Compound, Symmetry, Method, C44 [GPa], Isotropically averaged Drude plasma energy [eV], Orientation-averaged ρλ product [10⁻¹⁶ Ω m²], νH, Longitudinal wave speed cL in a polycrystal [km/s], Aggregate shear-wave velocity VS [km/s]
cubic MgZnAl, "F-43m, #216", GAM, 28.58, 7.335, 10.44, 0.317, 5.138, 2.659